RuIn2 (space group P4/mmm), Mg-for-In substitution (Mg_In), 1 out of 16 by vdW-DF3-opt2 (remark: doubtful: it includes the strain energy of another functional's geometry) → substitution energy -0.2 eV
ordered ScP0.5Sb0.5 (space group C2/m) by r2SCAN+SOC → calculated band-gap energy 0.0 eV
NbCo2 (space group P63/mmc), (10-10) surface, 8.2 Å film by HSE06 (remark: doubtful) → vacuum work function 4.0 eV
Rh2Ge, (100) surface slab, about 11 Å thick, with gold in place of the outermost rhodium by HSE06 → density of electronic states g(E) within roughly 0.2 eV on either side of the Fermi level 0.446 states/eV per atom
strontium titanium trioxide (space group R-3), (10-11) surface plane, 13.3 Å thick by r2SCAN+D3(BJ) → E_surf 1.0 J/m²
Y2Rh3GaGe4 (space group P-4m2), Pb-for-Ga substitution (Pb_Ga), 1 out of 4 by r2SCAN+rVV10+SOC → density of electronic states g(E) within roughly 0.4 eV on either side of the Fermi level 0.431 states/eV per atom
Ge2O3 (space group R-3), free-standing 2D crystal, 2 layers thick by HSE06 → ionization energy 6.3 eV
Ta3V3Pt2 (space group R32) by LDA → density of electronic states g(E) within roughly 0.4 eV on either side of the Fermi level 1.169 states/eV per atom
LaTlI (space group P-3m1) by r2SCAN+D3(BJ) → average volume per atom 37 Å³/atom
YPd2ZnGa2 (space group P-3m1), (10-10) surface plane, 11.0 Å thick by HISS → calculated band-gap energy 0.0 eV
VTaC2 (space group P4mm), neutral antisite Ta on the vanadium sublattice (Ta_V) (site 3 of 3), periodic cell with 48 atoms by r2SCAN+rVV10+SOC → density of electronic states g(E) within roughly 0.4 eV on either side of the Fermi level 0.429 states/eV per atom
VW2Si6 (space group C222) by r2SCAN+SOC → density of electronic states g(E) within roughly 0.2 eV on either side of the Fermi level 0.262 states/eV per atom
ScAuGa (space group P63/mmc), neutral Ga vacancy defect (Vac_Ga), periodic cell with 36 atoms by HSE06 → density of electronic states g(E) within roughly 0.4 eV on either side of the Fermi level 0.356 states/eV per atom
V2WMoTe8 (space group P3m1), Ta substituting for Mo, 1 in 4 by HSE06 (remark: doubtful: the moment doesn't fit the electron count, so bands are partly filled on this k-mesh) → calculated HOMO-LUMO energy gap ΔE_HL 0.000 eV, total magnetic moment per cell 8.5 Bohr magnetons, maximum atom-resolved spin moment 1.402 Bohr magnetons
beta′-Mg9Si5 by r2SCAN+SOC (remark: doubtful: it includes the strain energy of another functional's geometry) → formation energy from the elements -0.1 eV atom⁻¹
RhGaSe3, neutral Ga vacancy defect (Vac_Ga) in a sheet, periodic cell with 20 atoms by PBEsol → vacuum work function 5.3 eV
CsPdO6I (space group P312) by PBEsol → elastic stiffness constant C33 56.94 GPa, elastic stiffness constant C44 11.79 GPa, ν (Hill average) 0.310, speed of sound (longitudinal, polycrystalline) 4.135 km/s, polycrystalline transverse sound velocity 2.169 km/s, elastic Debye temperature θ_D 278.8 K
AsSeCl, neutral antisite As on the Se sublattice (As_Se) in a sheet, periodic cell with 36 atoms by HSE06 → calculated largest energy gap near the Fermi level 1.769 eV, maximum atom-resolved spin moment 0.100 Bohr magnetons
Mg5Al9 (space group R-3m), Si substituting for Al (site 1 of 3), 1 in 36 by HSE06 → substitution energy 0.4 eV
La2PdGa (space group P4/mmm) by PET-OMat-S (machine-learned potential) → lowest zone-center optical phonon frequency (negative if imaginary) 60.21 cm⁻¹
RhPd (space group P-3m1), (10-11) surface plane, 9.1 Å thick by LDA (remark: doubtful: it includes the strain energy of another functional's geometry) → E_surf 2.7 J/m²
NbMoWPt2Si6 (space group Cm) by optB88-vdW (remark: doubtful: it includes the strain energy of another functional's geometry) → mixing energy relative to NbMo2Pt2Si6 and NbW2Pt2Si6 in the Cm structure 0.310 meV per atom
La2Zn4SnGe3 (space group P-4m2), neutral Zn vacancy defect (Vac_Zn) (site 3 of 3), periodic cell with 30 atoms by HSE12s → density of electronic states g(E) within roughly 0.4 eV on either side of the Fermi level 0.226 states/eV per atom
SrMg2O3 (space group Immm) by HSE06+BSE → n at 589 nm including e–h interaction 1.938
germanium disulphide (space group P42/nmc), Sc-for-Ge substitution (Sc_Ge), 1 out of 8 by HSE06+D3(BJ) (remark: doubtful) → total magnetic moment per cell 0.500 Bohr magnetons, maximum atom-resolved spin moment 0.168 Bohr magnetons
Zn3Mo2O9 (space group P21/m), In-for-Zn substitution (In_Zn) (site 3 of 3), 1 out of 6 by PBEsol → calculated largest energy gap near the Fermi level 2.608 eV, calculated HOMO-LUMO energy gap ΔE_HL 0.000 eV
fluorite neptunia by PBEsol → net spin moment 1.0 μB per atom
ScHfN2 (space group R-3m) by r2SCAN+SOC (remark: doubtful: it includes the strain energy of another functional's geometry) → formation energy from the elements -2.1 eV atom⁻¹
Cs2NbClI5 (space group I4mm), neutral Cl vacancy defect (Vac_Cl), periodic cell with 36 atoms by r²SCAN → average outward displacement of the defect's nearest neighbors 0.493 Å, largest displacement magnitude among host-lattice atoms 0.493 Å
Co5Pd3 (space group P3m1) by MEAM (force field) → average volume per atom 13 Å³/atom
MgNiSi (space group Pnma), (010) surface plane, 5.9 Å thick by HSE12s (remark: doubtful: it includes the strain energy of another functional's geometry) → E_surf 1.5 J/m²
NbMoSi (space group P-62m), (10-10) surface, 6.0 Å film by PBEsol → vacuum work function 4.5 eV